DFT results

rhombohedral ordered Ta0.25Nb0.75Co2 (R3m) by BLYP => density of states N(E) averaged over approximately EF ± 0.4 eV 1.482 states/eV per atom
cubic Pd (palladium) (Fm-3m) by LDA (VWN) (remark: doubtful: the average over energy may be far from the value at the Fermi level itself, and can even change the other way) => density of states N(E) averaged over approximately EF ± 0.4 eV 1.685 states/eV per atom
tetragonal Ca3Cu2FeO6 (P4/mmm), +0.5% biaxial strain parallel to (001) by GGA-PBEsol => density of states N(E) averaged over approximately EF ± 0.4 eV 0.310 states/eV per atom, spin polarisation of the electronic states near the Fermi level -44.54 %, largest on-site spin moment 2.804 μB, strain-induced change in total energy 0.599 meV/atom, direction-averaged in-plane stress σip (positive for tension) 2.141 GPa
trigonal C4Ge2Si5Sn (P3m1), -1.5% biaxial strain parallel to (10-10) by GGA-PBE => density of states N(E) averaged over approximately EF ± 0.4 eV 0.144 states/eV per atom, direction-averaged in-plane stress σip (positive for tension) -4.287 GPa
orthorhombic ordered TiSi0.75Ge0.25 (Pmmm) by optB88-vdW => density of states N(E) averaged over approximately EF ± 0.4 eV 0.597 states/eV per atom
orthorhombic CuHgMgO3 (Pmm2), under 12 GPa by SCAN => density of states N(E) averaged over approximately EF ± 0.4 eV 0.408 states/eV per atom
monoclinic ordered NiGe0.375Si0.625 (Pm), -1.5% biaxial strain parallel to (001) by GGA-PBEsol => density of states N(E) averaged over approximately EF ± 0.4 eV 0.294 states/eV per atom, strain-induced change in total energy 5.506 meV/atom, direction-averaged in-plane stress σip (positive for tension) -4.622 GPa
hexagonal Al3As3Mn6Zr (P-6m2), +4.5% biaxial strain parallel to (0001) by WC => density of states N(E) averaged over approximately EF ± 0.4 eV 0.575 states/eV per atom, spin polarisation of the electronic states near the Fermi level -5.23 %, largest on-site spin moment 2.084 μB
tetragonal Cu9Pt2Rh (P4/mmm) by optB86b-vdW => density of states N(E) averaged over approximately EF ± 0.4 eV 0.538 states/eV per atom
monoclinic Se5TaV (P2/m) by SCAN => density of states N(E) averaged over approximately EF ± 0.4 eV 0.432 states/eV per atom, spin polarisation of the electronic states near the Fermi level 29.22 %, largest on-site spin moment 1.322 μB
monoclinic CoNiSi4 (C2/m), -1.5% axial strain in the [001] direction by GGA-PBEsol => density of states N(E) averaged over approximately EF ± 0.4 eV 0.200 states/eV per atom
Fe3O4 (F-43m) by r²SCAN => density of states N(E) averaged over approximately EF ± 0.4 eV 0.418 states/eV per atom, spin polarisation of the electronic states near the Fermi level -95.03 %, largest on-site spin moment 3.995 μB; vs measured: Fe3O4 (Fd-3m): ordered moment = 3.6 μB (single crystal, for Fe, 298 K, B (octahedral) site, possibly 1.2% Ti, room temperature uncertain)
rhombohedral LaMo6Se8 (R-3) by GGA-PBE (remark: doubtful) => density of states N(E) averaged over approximately EF ± 0.4 eV 0.282 states/eV per atom
ZrTi2SnS8 (C2/m), +3% uniaxial strain along [100], other dimensions held by PBE+D3(BJ) => density of states N(E) averaged over approximately EF ± 0.4 eV 0.146 states/eV per atom, strain-induced change in total energy 1.676 meV/atom, σ_uniaxial (tensile > 0) 1.002 GPa
trigonal HfN3VZr (P3m1) by BLYP (remark: doubtful) => density of states N(E) averaged over approximately EF ± 0.4 eV 0.580 states/eV per atom
PtSSe (Cm), P3m1 order by r²SCAN (remark: doubtful) => density of states N(E) averaged over approximately EF ± 0.4 eV 0.146 states/eV per atom
trigonal C5PtSi5Sn (P3m1), uniaxial ε_[1-100] = +2.4%, ε⊥ = 0 by GGA-PBE => density of states N(E) averaged over approximately EF ± 0.4 eV 0.120 states/eV per atom
trigonal AlC3Ti2W2 (P3m1), +2% axial strain in the [0001] direction by r²SCAN => density of states N(E) averaged over approximately EF ± 0.4 eV 0.284 states/eV per atom, strain-induced change in total energy 4.629 meV/atom, σ_uniaxial (tensile > 0) 6.360 GPa
monoclinic HfSi8TaTi2 (Pm), under 2 GPa by r²SCAN => density of states N(E) averaged over approximately EF ± 0.4 eV 0.337 states/eV per atom
monoclinic C4Ta3W (C2/c) by DFT-LDA => density of states N(E) averaged over approximately EF ± 0.4 eV 0.320 states/eV per atom, energy difference ΔE with respect to the C2/m arrangement having 42% dissimilar-atom pairs -0.219 meV/atom
tetragonal Si3Sr5 (I4/mcm) by MS2 (remark: doubtful) => density of states N(E) averaged over approximately EF ± 0.4 eV 0.432 states/eV per atom
trigonal Ga3N2Sb (P3m1) by r²SCAN (remark: doubtful) => density of states N(E) averaged over approximately EF ± 0.4 eV 0.197 states/eV per atom
E-phase NiSiTi by GGA-PBE => density of states N(E) averaged over approximately EF ± 0.4 eV 0.559 states/eV per atom
orthorhombic Al5As4InN2 (Pmm2) by GGA-PBEsol => density of states N(E) averaged over approximately EF ± 0.4 eV 0.051 states/eV per atom
rhombohedral Cl4LiN4Zr4 (R-3m), -0.75% biaxial strain parallel to (0001) by PBE+D3(BJ) (remark: doubtful) => density of states N(E) averaged over approximately EF ± 0.4 eV 0.158 states/eV per atom
hexagonal Ge2SiTi3 (P63/mmc) by GGA-PBE => density of states N(E) averaged over approximately EF ± 0.4 eV 0.386 states/eV per atom
monoclinic C5Ge3Si7Sn (Pm), +1.5% biaxial strain parallel to (010) by GGA-PBEsol => density of states N(E) averaged over approximately EF ± 0.4 eV 0.201 states/eV per atom, strain-induced change in total energy 5.013 meV/atom, direction-averaged in-plane stress σip (positive for tension) 3.877 GPa
hexagonal C2SiTaTi2 (P63mc), +2.25% biaxial strain parallel to (0001) by GGA-PBE => density of states N(E) averaged over approximately EF ± 0.4 eV 0.357 states/eV per atom, direction-averaged in-plane stress σip (positive for tension) 6.684 GPa
orthorhombic AlLiNbP3 (Ama2), using the LiAlVP3 cell parameters by GGA-PBEsol (remark: doubtful: the average over energy may be far from the value at the Fermi level itself, and can even change the other way) => density of states N(E) averaged over approximately EF ± 0.4 eV 0.329 states/eV per atom
hexagonal Fe3Li2O8Te (P63mc), +4.5% biaxial strain parallel to (0001) by GGA-PBEsol => density of states N(E) averaged over approximately EF ± 0.4 eV 0.488 states/eV per atom, spin polarisation of the electronic states near the Fermi level -46.97 %, largest on-site spin moment 3.808 μB
tetragonal PtS7Sn3Zr (I4mm) by r²SCAN => density of states N(E) averaged over approximately EF ± 0.4 eV 0.195 states/eV per atom
monoclinic CN5Ti6 (C2/m), +1% biaxial strain parallel to (100) by GGA-PBEsol => density of states N(E) averaged over approximately EF ± 0.4 eV 0.364 states/eV per atom, strain-induced change in total energy 3.364 meV/atom, direction-averaged in-plane stress σip (positive for tension) 5.692 GPa